We ran r²SCAN on Mn2Pt8Zn (C2/m) and found that its cell volume per atom is 14.9 Å^3/atom.
We ran r²SCAN on Sn-119 Moessbauer spectrometry of Sn2In7Ca2 (C2/m) and found that its chemical isomer shift of tin relative to SnO2 or CaSnO3 is 2.37 mm/s, its nuclear quadrupole splitting of Sn is -1.54 mm/s, its electric field gradient (EFG) Vzz at tin nuclei is 17.7 ×10²¹ V/m² and its EFG asymmetry (Sn) is 0.55.
We ran r²SCAN on PtIr3Sr2Si4 (P-4m2) and found that its L* value is 77, its a* is 9, its CIELAB b* is 6 and its CIELAB chroma C* is 10.
We ran r²SCAN on Pt8Cr2P (P4/mmm) and found that its mean imaginary dielectric constant ε₂ due to interband transitions at wavelengths of 800 to 2500 nm is 44.